Calculated properties

| formula | symmetry | case | functional | magnetic moment per atom [μB/atom] |
|---|---|---|---|---|
| TiRhGe | - | (112̄0)-oriented film, about 9 Å thick (on the ordered crystal's own axes), with Co for the outermost Rh | DFT-PBEsol | 0.16 |
| GdB2 | P6/mmm | - | DFT (LDA) | 2.47 |